Q: What does DFT (PBEsol) give for Ti2Ag2C [R-3m]?
A: The ΔE<sub>f</sub> is -0.44 eV per atom.

Task: estimate the DFT (PBEsol) result for Hg<sub>4</sub>MgSe<sub>2</sub>Te<sub>3</sub> [I-4m2, #119].
Answer: ΔE<sub>f</sub> -0.36 eV per atom

Task: estimate the DFT (r2SCAN) result for GaAuBaGe<sub>2</sub> [I-4m2, #119].
Answer: ΔE<sub>f</sub> -0.48 eV per atom

Q: What does WC give for TiVMo2O6 [R3] (remark: doubtful: it includes the strain energy of another functional's geometry)?
A: The ΔE<sub>f</sub> is -2.31 eV per atom.

Task: estimate the hybrid DFT (HSE06) result for BaSrBiF [P4/nmm] (remark: doubtful: it includes the strain energy of another functional's geometry).
Answer: ΔE<sub>f</sub> -2.05 eV per atom

Task: estimate the DFT (r2SCAN) result for Al<sub>2</sub>PdCuHf<sub>2</sub> [C2/m, #12].
Answer: ΔE<sub>f</sub> -0.56 eV per atom

Q: What does HSE06+D3(BJ) give for GaBiO<sub>3</sub> [R-3, #148]?
A: The ΔE<sub>f</sub> is -1.53 eV per atom.

Q: What does PET-OMAD-S (machine-learned potential) give for Ti2SiC [P63/mmc]?
A: The ΔE<sub>f</sub> is -0.90 eV per atom.

Q: What does DFT (LDA) give for TaGeSi [P4/mmm] (remark: doubtful: it includes the strain energy of another functional's geometry)?
A: The ΔE<sub>f</sub> is -0.36 eV per atom.

Task: estimate the revTPSS result for In<sub>2</sub>Pb<sub>3</sub>O<sub>5</sub>Se [P4/mmm, #123] (remark: doubtful: it includes the strain energy of another functional's geometry).
Answer: ΔE<sub>f</sub> -1.08 eV per atom

Q: What does DFT (PBEsol) give for Zn<sub>4</sub>HfTi<sub>3</sub> [P4/mmm, #123]?
A: The ΔE<sub>f</sub> is -0.21 eV per atom.

Q: What does DFT (PBEsol) give for ScSrSb [I4/mmm, #139]?
A: The ΔE<sub>f</sub> is -0.84 eV per atom.

Q: What does BLYP give for Lu2NiZn [Fm-3m]?
A: The ΔE<sub>f</sub> is -0.43 eV per atom.

Q: What does rVV10 give for CdTaI<sub>4</sub> [C2/m, #12]?
A: The ΔE<sub>f</sub> is -0.57 eV per atom.

Task: estimate the DFT (r2SCAN) result for BiLaRb<sub>2</sub>Te<sub>3</sub>S [Pm, #6].
Answer: ΔE<sub>f</sub> -1.31 eV per atom

Task: estimate the SCAN result for Mo<sub>2</sub>Ti<sub>3</sub>Ge<sub>3</sub>C<sub>8</sub> [P3m1, #156] (remark: doubtful: it includes the strain energy of another functional's geometry).
Answer: ΔE<sub>f</sub> 0.25 eV per atom